As4S5 in P21 by TASK -> hole effective mass (harmonic mean over directions) 1.400 mₑ
LiHfPtAl intermetallic in F-43m by TASK -> hole effective mass (harmonic mean over directions) 0.679 mₑ
Al3In2As3Sb2 in Imm2 by AM05 -> hole effective mass (harmonic mean over directions) 0.105 mₑ
PdO2 (palladium oxide) in R-3m by r2SCAN+rVV10 (remark: doubtful) -> hole effective mass (harmonic mean over directions) 3.303 mₑ
Al4PAsSb2 in Pmm2 by MS1 -> hole effective mass (harmonic mean over directions) 0.270 mₑ
Cd3Al3Sb2AsSe3 in Cm by PBEsol -> hole effective mass (harmonic mean over directions) 0.175 mₑ, G_VRH 23.49 GPa, Young's modulus (Voigt–Reuss–Hill average) 61.68 GPa, maximum zone-centre vibrational frequency of the computational cell 338.7 cm^-1, excess enthalpy over a mechanical mixture of R3m CdAlAsSe and R3m CdAlSbSe -0.729 meV/atom, VRH Poisson's ratio 0.313
AuAlO2 (gold aluminum oxide) in Pna21 by LDA -> hole effective mass (harmonic mean over directions) 1.809 mₑ
GaAl4As5 in I-4 by PBEsol -> hole effective mass (harmonic mean over directions) 0.205 mₑ, G_VRH 40.14 GPa, Young's modulus (Voigt–Reuss–Hill average) 101.5 GPa, VRH Poisson's ratio 0.264, empirically predicted hardness H_V 6.061 GPa
HgZn3Te3S in Cm by r2SCAN+D3(BJ) -> hole effective mass (harmonic mean over directions) 0.257 mₑ, excess enthalpy over a mechanical mixture of Cm HgZn3S4 and Cm HgZn3Te4 40.30 meV/atom
CsLiCdO2 (cesium lithium cadmium oxide) in P3m1 by PBEsol -> hole effective mass (harmonic mean over directions) 1.015 mₑ, G_VRH 25.89 GPa, Young's modulus (Voigt–Reuss–Hill average) 67.90 GPa, stiffness matrix element C11 85.82 GPa, stiffness matrix element C12 33.83 GPa
Sn2Pb3S2Se3 in R3m by HSE06 (remark: doubtful) -> hole effective mass (harmonic mean over directions) 0.095 mₑ
Zn2HfSnO6 (zinc hafnium tin oxide) in R3 by r2SCAN-L (remark: doubtful) -> hole effective mass (harmonic mean over directions) 2.276 mₑ
Sr2Sb2O5 in C2/m by PBEsol (remark: doubtful) -> hole effective mass (harmonic mean over directions) 0.909 mₑ
Na6K3As2P in Immm by r²SCAN -> hole effective mass (harmonic mean over directions) 0.356 mₑ, maximum zone-centre vibrational frequency of the computational cell 207.7 cm^-1, excess enthalpy over a mechanical mixture of Fm-3m KNa2P and Fm-3m KNa2As 1.098 meV/atom
Zn4S3Te in I-42m by r2SCAN+D4 -> hole effective mass (harmonic mean over directions) 0.358 mₑ, maximum zone-centre vibrational frequency of the computational cell 316.9 cm^-1
Rb3NaI4 in Cmmm by TASK -> hole effective mass (harmonic mean over directions) 1.476 mₑ
Sb2Sc2SeS3Te2 in Cm by r2SCAN+D3(BJ) -> hole effective mass (harmonic mean over directions) 0.536 mₑ, maximum zone-centre vibrational frequency of the computational cell 293.1 cm^-1, excess enthalpy over a mechanical mixture of Cm SbScSe2Te and Cm SbScS2Te 18.84 meV/atom
Ba2AuP in Fm-3m by TASK -> hole effective mass (harmonic mean over directions) 0.313 mₑ
Zn4Mg2S5Se in Pmm2 by r²SCAN -> hole effective mass (harmonic mean over directions) 0.486 mₑ
Cd2Pb4Se5Te in P-3m1 by r²SCAN -> hole effective mass (harmonic mean over directions) 0.236 mₑ
In4AlP5 in Imm2 by MS-PBEl -> hole effective mass (harmonic mean over directions) 0.226 mₑ
RbKSe5 (rubidium potassium selenide) in Cm by PBEsol -> hole effective mass (harmonic mean over directions) 0.439 mₑ, G_VRH 10.79 GPa, Young's modulus (Voigt–Reuss–Hill average) 27.38 GPa, VRH Poisson's ratio 0.269, polycrystalline longitudinal elastic wave velocity v_l 2.825 km s⁻¹
BiNaRbKF6 in F-43m by r2SCAN+D3(BJ) -> hole effective mass (harmonic mean over directions) 5.446 mₑ
RaPtBr6 in R-3m by r²SCAN -> hole effective mass (harmonic mean over directions) 1.320 mₑ
NaAgHgGeSSe3 in P1 by HSE06 (remark: doubtful) -> hole effective mass (harmonic mean over directions) 1.035 mₑ
NaScCdCl6 (sodium scandium cadmium chloride) in P3 by BLYP (remark: doubtful) -> hole effective mass (harmonic mean over directions) 2.213 mₑ
CuAlI4 (copper aluminum iodide) in I-4 by LDA+U (remark: doubtful) -> hole effective mass (harmonic mean over directions) 1.033 mₑ
Li2AgIrCl6 (lithium silver iridium chloride) in P-3m1 by LDA -> hole effective mass (harmonic mean over directions) 2.125 mₑ
PtCaAs2O8 in C2/m by PBEsol (remark: doubtful) -> hole effective mass (harmonic mean over directions) 2.484 mₑ
SrHOBr in P63mc by LDA -> hole effective mass (harmonic mean over directions) 1.246 mₑ
GaScZnSe2STe in P1 by PBEsol (remark: doubtful) -> hole effective mass (harmonic mean over directions) 0.820 mₑ
Sr2SF2 in P-3m1 by TASK (remark: doubtful) -> hole effective mass (harmonic mean over directions) 1.695 mₑ